Computed values

compound, system, functional, remark, A_iso(²⁹Si) [MHz], anisotropic ²⁹Si hyperfine constant b (A∥ = a + 2b) [MHz]
elemental silicon (Si), "N_{Si}–V_{Si} pair, charge 0, spin 1/2, about Cs symmetry, nucleus: Si with 3 Si at 2.36 to 2.48 Å, 3.65 Å from the atom with the most spin, mean of 2 alike", r2SCAN on HSE06 geometries, the isotropic part lacks core polarization, -47.5, -2.50